Simulation summary

wurtzite-type Al0.67Sc0.33N(0001) capacitor with Ti-terminated TiN(111) electrodes at zero bias, 8 cation planes thick, ordered alloy with zigzag chains of the rarer cation, at -1% biaxial strain, rock-salt TiN strained to fit the film, abrupt single-domain model, planes counted from the interface that the polarization points away from by r2SCAN+rVV10 (remark: not checked against measurements; the electrode is strained by up to 6.5%) → mean Bader charge per cation in cation plane 1 2.15 e, mean Bader charge per cation in cation plane 2 2.23 e, mean Bader charge per cation in cation plane 3 2.23 e, mean Bader charge per cation in cation plane 4 2.22 e, mean Bader charge per cation in cation plane 5 2.22 e, mean Bader charge per cation in cation plane 6 2.22 e
metal-ferroelectric-metal stack of (001)-oriented P4mm PbTiO3 and Pt(001) electrodes at zero bias, 17 cation planes thick, ending in TiO2, fcc Pt strained to fit the film, abrupt single-domain model, with Nb in place of all the outermost cations at its top interface, polarized away from the top interface, planes counted from the interface that the polarization points away from by r2SCAN+rVV10 (remark: not checked against measurements) → mean Bader charge per cation in cation plane 1 2.70 e, mean Bader charge per cation in cation plane 2 1.44 e, mean Bader charge per cation in cation plane 3 2.28 e, mean Bader charge per cation in cation plane 4 1.42 e, mean Bader charge per cation in cation plane 5 2.28 e, mean Bader charge per cation in cation plane 6 1.42 e
Al(111)/w-AlN(0001)/Al(111) capacitor in short circuit, 8 cation monolayers numbered in the direction of the polarization, single-domain state, abrupt contacts to face-centred cubic Al strained onto the film by r2SCAN+rVV10 (remark: not checked against measurements; an electrode reconstructed) → mean Bader charge per cation in cation plane 1 2.40 e, mean Bader charge per cation in cation plane 2 2.40 e, mean Bader charge per cation in cation plane 3 2.40 e, mean Bader charge per cation in cation plane 4 2.40 e, mean Bader charge per cation in cation plane 5 2.40 e, mean Bader charge per cation in cation plane 6 2.40 e
Mo(110)/HfO2(100)/Mo(110) heterostructure in short circuit with HfO2 in the P42/nmc phase, 8 cation planes thick, clamped to the polar phase's lattice, pseudocubic indices, fourfold axis in the plane along the polar phase's long axis, bcc Mo strained to fit the film, abrupt single-domain model, planes counted from an interface, mean of both sides by r2SCAN+rVV10 (remark: not checked against measurements) → mean Bader charge per cation in cation plane 1 2.36 e, mean Bader charge per cation in cation plane 2 2.65 e, mean Bader charge per cation in cation plane 3 2.66 e, mean Bader charge per cation in cation plane 4 2.66 e
metal-ferroelectric-metal stack of (001)-oriented P4mm KNbO3 and Ag(001) electrodes at zero bias, 16 cation planes thick, ending in NbO2 below and KO above, fcc Ag strained to fit the film, abrupt single-domain model, polarized toward the top interface, planes counted from the interface that the polarization points away from by r2SCAN+rVV10 (remark: not checked against measurements) → mean Bader charge per cation in cation plane 1 2.68 e, mean Bader charge per cation in cation plane 2 0.84 e, mean Bader charge per cation in cation plane 3 2.80 e, mean Bader charge per cation in cation plane 4 0.83 e, mean Bader charge per cation in cation plane 5 2.82 e, mean Bader charge per cation in cation plane 6 0.83 e
short-circuited VN(111)/Hf0.5Zr0.5O2(111)/VN(111) capacitor with a ferroelectric Pca2_1 film and N-terminated electrodes, 6 cation planes thick, ordered alloy, rock-salt VN strained to fit the film, abrupt single-domain model, polarization counted from cubic fluorite, planes counted from the interface that the polarization points away from by r2SCAN+rVV10 (remark: not checked against measurements; the electrode is strained by up to 6.9%; an electrode reconstructed) → mean Bader charge per cation in cation plane 1 2.66 e, mean Bader charge per cation in cation plane 2 2.67 e, mean Bader charge per cation in cation plane 3 2.67 e, mean Bader charge per cation in cation plane 4 2.67 e, mean Bader charge per cation in cation plane 5 2.67 e, mean Bader charge per cation in cation plane 6 2.58 e
short-circuited TaN(111)/Hf0.5Zr0.5O2(001)/TaN(111) capacitor with a polar Pca2_1 film and Ta-terminated electrodes, 8 cation planes thick, ordered alloy, rock-salt TaN strained to fit the film, abrupt single-domain model, polarization counted from cubic fluorite, polarized from bottom to top, with one O moved from the film's outermost layer into the electrode at the top interface, one per 79 Å², neutral cell, planes counted from the interface that the polarization points away from by r2SCAN+rVV10 (remark: not checked against measurements; an electrode reconstructed; the vacancy moved or changed its form; the defect is spread over several sites) → mean Bader charge per cation in cation plane 1 2.32 e, mean Bader charge per cation in cation plane 2 2.66 e, mean Bader charge per cation in cation plane 3 2.67 e, mean Bader charge per cation in cation plane 4 2.67 e, mean Bader charge per cation in cation plane 5 2.67 e, mean Bader charge per cation in cation plane 6 2.67 e
a shorted capacitor of tetragonal (P4mm) BaTiO3 (001) between Au(001) electrodes, 17 cation planes thick, ending in TiO2, fcc Au strained to fit the film, abrupt single-domain model, planes counted from the interface that the polarization points away from by r2SCAN+rVV10 (remark: not checked against measurements) → mean Bader charge per cation in cation plane 1 2.25 e, mean Bader charge per cation in cation plane 2 1.56 e, mean Bader charge per cation in cation plane 3 2.30 e, mean Bader charge per cation in cation plane 4 1.56 e, mean Bader charge per cation in cation plane 5 2.30 e, mean Bader charge per cation in cation plane 6 1.56 e